DFT results

At the phonons alone in r2SCAN, at 300 K level, Rb₄O (Pbam) (spin-orbit: if heavy) (remark: relaxed again to a volume 8% larger than its try's) shows a phonon-limited resistivity at 300 K in r2SCAN, with any correction for spin-orbit coupling of 13.63 μΩ cm and a mean free path of electrons at 300 K in r2SCAN, with any correction for spin-orbit coupling of 34.3 nm.